Simulation summary

Task: estimate the transition-state theory on RPBE with r2SCAN+rVV10's prefactor result for a single W adatom on Al(111) with Ti in a quarter of its top layer (remark: not checked against measurements; the added element's arrangement is assumed).
Answer: per-path rate constant for hopping in the lowest-barrier direction at 25 °C 8.5e-05 s⁻¹, per-path rate constant for hopping in the lowest-barrier direction at 100 °C 0.19 s⁻¹, per-path rate constant for hopping in the lowest-barrier direction at 250 °C 1300 s⁻¹ and per-path rate constant for hopping in the lowest-barrier direction at 400 °C 170000 s⁻¹

Q: What does transition-state theory on r2SCAN+rVV10 give for a single Cu adatom on O-covered Rh(111) (θ_O = 0.25 ML) (remark: not checked against measurements; the program warned about an electronic state; the slab's magnetism may be an artefact; the added element's arrangement is assumed; the prefactor is assumed, and may be tenfold off)?
A: The per-path rate constant for hopping in the lowest-barrier direction at 25 °C is 34000 s⁻¹, the per-path rate constant for hopping in the lowest-barrier direction at 100 °C is 1.9e+06 s⁻¹, the per-path rate constant for hopping in the lowest-barrier direction at 250 °C is 2.1e+08 s⁻¹ and the per-path rate constant for hopping in the lowest-barrier direction at 400 °C is 3.1e+09 s⁻¹.

Task: estimate the transition-state theory on r2SCAN+rVV10 result for a single Ni adatom on Cu(111) under 3% of biaxial compression (remark: not checked against measurements; functionals disagree on its spin; only a scale, as the barrier is under 3 kT).
Answer: per-path rate constant for hopping in the lowest-barrier direction at 25 °C 5e+11 s⁻¹, per-path rate constant for hopping in the lowest-barrier direction at 100 °C 6.7e+11 s⁻¹, per-path rate constant for hopping in the lowest-barrier direction at 250 °C 9.3e+11 s⁻¹ and per-path rate constant for hopping in the lowest-barrier direction at 400 °C 1.1e+12 s⁻¹